Computed values

β-trisilicon tetranitride (P6_3/m, no. 176), interstitial hydrogen atom neighboring an interstitial hydrogen atom, charge 0; DFT-r2SCAN (remark: such values missed their lab check); initial-state N 1s binding-energy shift from the perfect crystal (mean over 3 atoms 2.5 Å from the defect's centre) -0.08 eV; initial-state N 1s binding-energy shift from the perfect crystal (mean over 6 atoms 2.8 Å from the defect's centre) 0.06 eV